rev-vdW-DF2 predicts that tungsten ditelluride (P$\bar{6}$m2, hexagonal) (-1.5% biaxial strain in the (0001) plane, other dimensions held) has a conduction-band effective mass of 0.42 m0.
mTASK predicts that UBi$_{2}$O$_{6}$ (P$\bar{3}$m1, trigonal) (+3% biaxial strain in the (0001) plane) has a conduction-band effective mass of 3.67 m0.
DFT-r2SCAN gives BAlN2 (Pca21) (-1.5% biaxial strain in the (001) plane) a conduction-band effective mass of 0.53 m0.
r2SCAN+D3(BJ) gives gold(III) chloride (P2$_{1}$/c, monoclinic) (-0.5% biaxial strain in the (001) plane) a conduction-band effective mass of 1.97 m0.
r2SCAN+D3(BJ) gives C$_{2}$N$_{2}$O (Cmce, orthorhombic) a conduction-band effective mass of 0.98 m0.
HISS+SOC predicts that C$_{4}$H$_{4}$N$_{6}$Te$_{5}$ (P2$_{1}$/c, monoclinic) has a conduction-band effective mass of 2.99 m0.
DFT-PBEsol gives GeSi5 (P-3m1) (-1% uniaxial strain along [0001]) (remark: doubtful: the gap is so narrow that the bands may be inverted) a conduction-band effective mass of 0.27 m0.
DFT-PBEsol gives SnSiGeO6 (P1) (+0.8% biaxial strain in the (010) plane) a conduction-band effective mass of 0.47 m0.
DFT (LDA) predicts that potassium hexafluorostannate (Fm$\bar{3}$m, cubic) has a conduction-band effective mass of 0.69 m0.
DFT-HSE06 gives cesium bismuth telluride (C2/m, monoclinic) (+2% biaxial strain in the (100) plane, other dimensions held) a conduction-band effective mass of 0.36 m0.
DFT-PBEsol predicts that MgLi$_{2}$PbS$_{4}$ (I$\bar{4}$2m, tetragonal) has a conduction-band effective mass of 0.30 m0.
SCAN+rVV10 predicts that BaLi4As2 (R-3m) (on the lattice of BaLi4Sb2) has a conduction-band effective mass of 0.45 m0.
DFT-r2SCAN predicts that indium niobate (P2/c, monoclinic) (-0.8% uniaxial strain along [100]) (remark: doubtful) has a conduction-band effective mass of 1.18 m0.
PBEsol+D3 gives MgHgGe$_{2}$P$_{4}$ (I$\bar{4}$, tetragonal) (-1.2% uniaxial strain along [001]) (remark: doubtful) a conduction-band effective mass of 0.13 m0.
DFT-PBEsol predicts that Pb$_{3}$Cd$_{2}$S$_{3}$Te$_{2}$ (R3m, rhombohedral) (+1.5% uniaxial strain along [1-100]) has a conduction-band effective mass of 0.22 m0.
DFT-HSE06 gives ordered Mg$_{0.5}$Hg$_{0.5}$Te (Pmn2$_{1}$, orthorhombic) (+1.5% uniaxial strain along [010]) a conduction-band effective mass of 0.11 m0.
HISS gives carbon dioxide phase III (at 8 GPa) a conduction-band effective mass of 1.03 m0.
HSE06+D3(BJ) predicts that C$_{2}$H$_{6}$Zn (P2$_{1}$/c, monoclinic) has a conduction-band effective mass of 0.60 m0.
rVV10 predicts that C$_{14}$H$_{8}$Hg$_{2}$I$_{4}$S$_{6}$ (P$\bar{1}$, triclinic) (+2.25% biaxial strain in the (001) plane, other dimensions held) has a conduction-band effective mass of 2.18 m0.
DFT-HSE06 gives Li$_{5}$HF$_{4}$ (R$\bar{3}$m, rhombohedral) (+4.5% biaxial strain in the (0001) plane, other dimensions held) a conduction-band effective mass of 0.72 m0.
HISS gives C$_{30}$H$_{20}$ (P$\bar{1}$, triclinic) (at 2 GPa) (remark: doubtful) a conduction-band effective mass of 2.35 m0.
r2SCAN+D3(BJ) gives magnesium telluride (P$\bar{3}$m1, trigonal) a conduction-band effective mass of 0.30 m0.
DFT-PBEsol gives K$_{3}$Na$_{2}$AuO$_{2}$Te (P$\bar{4}$m2, tetragonal) a conduction-band effective mass of 1.11 m0.
N12-SX predicts that LaClAt$_{2}$ (R3m, rhombohedral) (+3% biaxial strain in the (0001) plane, other dimensions held) has a conduction-band effective mass of 0.81 m0.